r2SCAN run on two-layer pseudowollastonite (CaO3Si), +2% biaxial strain in the (001) plane (remark: without LO-TO splitting) finished: highest phonon wavenumber at q = 0 (without LO–TO splitting) = 1165 cm^-1
r2SCAN run on tetragonal TaTe4 (space group P4/mcc, tetragonal), +1.6% uniaxial strain along [001], other dimensions held (remark: without LO-TO splitting) finished: highest phonon wavenumber at q = 0 (without LO–TO splitting) = 175 cm^-1
PET-MAD-S 1.6 (machine-learned potential) run on orthorhombic Al4Nb3TaV4 (space group Pmm2, orthorhombic), +1% biaxial strain in the (001) plane, other dimensions held (remark: without LO-TO splitting) finished: highest phonon wavenumber at q = 0 (without LO–TO splitting) = 502 cm^-1
r2SCAN run on cubic Li3Tl (space group Fm-3m, cubic), at 4.5 GPa (remark: without LO-TO splitting) finished: highest phonon wavenumber at q = 0 (without LO–TO splitting) = 402 cm^-1
r2SCAN run on CdHgS2 (space group R3m), at 3 GPa (remark: without LO-TO splitting) finished: highest phonon wavenumber at q = 0 (without LO–TO splitting) = 311 cm^-1
SevenNet-0 (machine-learned potential) run on HfAlC2 (space group P4/mmm) (remark: without LO-TO splitting) finished: highest phonon wavenumber at q = 0 (without LO–TO splitting) = 802 cm^-1
HSE06 run on LuCuGe (space group P63mc) (remark: without LO-TO splitting) finished: highest phonon wavenumber at q = 0 (without LO–TO splitting) = 222 cm^-1
r2SCAN run on cubic IrNbSi (space group F-43m, cubic), on the lattice of NbIrGe (remark: without LO-TO splitting) finished: highest phonon wavenumber at q = 0 (without LO–TO splitting) = 265 cm^-1
r2SCAN run on orthorhombic K2Li2Te4Zr (space group C222, orthorhombic) (remark: without LO-TO splitting) finished: highest phonon wavenumber at q = 0 (without LO–TO splitting) = 375 cm^-1
PET-OMAD-S (machine-learned potential) run on tetragonal AuTa (space group P4/nmm, tetragonal), +2.4% uniaxial strain along [100] (remark: without LO-TO splitting) finished: highest phonon wavenumber at q = 0 (without LO–TO splitting) = 173 cm^-1
PET-MAD-S 1.6 (machine-learned potential) run on tetragonal AsF4Fr2H2K (space group I4/mmm, tetragonal) (remark: without LO-TO splitting) finished: highest phonon wavenumber at q = 0 (without LO–TO splitting) = 1225 cm^-1
PET-OMat-S (machine-learned potential) run on MgBe2P2 (space group P-3m1), on the lattice of MgBe2As2 (remark: without LO-TO splitting) finished: highest phonon wavenumber at q = 0 (without LO–TO splitting) = 475 cm^-1
r2SCAN run on β-Be3N2 (remark: without LO-TO splitting) finished: highest phonon wavenumber at q = 0 (without LO–TO splitting) = 1124 cm^-1
PBEsol run on monoclinic Br4InKTl2 (space group P2/m, monoclinic), -0.8% biaxial strain in the (100) plane (remark: without LO-TO splitting) finished: highest phonon wavenumber at q = 0 (without LO–TO splitting) = 120 cm^-1
PBEsol run on Ca3LaAl8 (space group P3m1) (remark: without LO-TO splitting) finished: highest phonon wavenumber at q = 0 (without LO–TO splitting) = 326 cm^-1
PBEsol run on orthorhombic Ga2SSe2 (space group Imm2, orthorhombic) (remark: without LO-TO splitting) finished: highest phonon wavenumber at q = 0 (without LO–TO splitting) = 376 cm^-1
LDA run on cubic AgF6Se (space group Fm-3m, cubic) (remark: without LO-TO splitting) finished: highest phonon wavenumber at q = 0 (without LO–TO splitting) = 498 cm^-1
PBEsol run on Zr3RhNi2 (space group P4/mmm) (remark: without LO-TO splitting) finished: highest phonon wavenumber at q = 0 (without LO–TO splitting) = 186 cm^-1
PET-MAD-S 1.6 (machine-learned potential) run on tetragonal AgCdGeNaSe4 (space group I-4, tetragonal), -0.5% uniaxial strain along [100] (remark: without LO-TO splitting) finished: highest phonon wavenumber at q = 0 (without LO–TO splitting) = 265 cm^-1
rVV10 run on orthorhombic Se3TeZn4 (space group Pmm2, orthorhombic), +1.8% shear strain between [100] and [001] (remark: without LO-TO splitting) finished: highest phonon wavenumber at q = 0 (without LO–TO splitting) = 223 cm^-1
r2SCAN run on tetragonal Ba3NiO4 (space group I4/mmm, tetragonal), on the lattice of Ba3PtO4 (remark: without LO-TO splitting) finished: highest phonon wavenumber at q = 0 (without LO–TO splitting) = 524 cm^-1
PBEsol run on rhombohedral CHf2Mg (space group R-3m, rhombohedral) (remark: without LO-TO splitting) finished: highest phonon wavenumber at q = 0 (without LO–TO splitting) = 608 cm^-1
PET-OMat-S (machine-learned potential) run on monoclinic Cd3Cl3P (space group Pm, monoclinic) (remark: without LO-TO splitting) finished: highest phonon wavenumber at q = 0 (without LO–TO splitting) = 336 cm^-1
PET-OMat-S (machine-learned potential) run on rhombohedral Cd2HgMgS4 (space group R3m, rhombohedral) (remark: without LO-TO splitting) finished: highest phonon wavenumber at q = 0 (without LO–TO splitting) = 346 cm^-1